Simulation summary

Q: What does LDA give for tetragonal AlN [P4_2/mnm]?
A: The E_f is -1.7 eV/atom.
In the lab, AlN (P63mc) shows a formation enthalpy of -318 kJ/mol (298.15 K).

Task: estimate the optPBE-vdW result for monoclinic ClGa [C2/m] (shear strain of +2.4% between the [100] and [010] directions) (remark: without LO-TO splitting).
Answer: ω_max(Γ) 298 cm⁻¹

Task: estimate the PBEsol result for tetragonal AsPd2SiSr [I4mm].
Answer: intrinsic resistivity at 300 K 26 uOhm cm

Q: What does WC give for Ge2Sn2S3Se [Pm] (remark: doubtful: it includes the strain energy of another functional's geometry)?
A: The E_f is -0.4 eV/atom.